DFT results

At the SOGGA level, Cr2GaN (R3m, no. 160) (opposite spins on successive (11-20) layers) shows a volume of 10.8 Å³ per atom.